Calculated properties

- the reaction Rh(CH2CHCH2)(CO)2* → Rh(CO)2* + CH2CHCH2* on Al/Rh-terminated RhAl(110): rev-vdW-DF2 Rh-C distance in the transition state (breaking bond) 2.81 Å, magnitude of the transition state's imaginary frequency (rigid slab) 48 cm-1, net Bader charge on the adsorbate in the transition state -1.56 e, zero-point correction to the forward barrier -0.11 eV
- the reaction Rh(cyclo[CH2CH2CHCHCH2CHCHCH])(Cp)* → Rh(Cp)* + cyclo[CH2CH2CHCHCH2CHCHCH]* on Rh(211): rev-vdW-DF2 (remark: the barrier may be far too high, as the path may not begin at the reactant's lowest pose) Rh-C distance in the transition state (breaking bond) 2.90 Å, magnitude of the transition state's imaginary frequency (rigid slab) 98 cm-1, net Bader charge on the adsorbate in the transition state -0.31 e, zero-point correction to the forward barrier -0.06 eV
- reaction Rh(cyclo[CCHCHCHCH])* → Rh* + cyclo[CCHCHCHCH]* on Si-terminated MnP-type RhSi(011) (axes b < a < c): rev-vdW-DF2 (remark: the saddle has no imaginary mode on a rigid slab) Rh-C distance in the transition state (breaking bond) 2.51 Å, net Bader charge on the adsorbate in the transition state -1.49 e, zero-point correction to the forward barrier -0.06 eV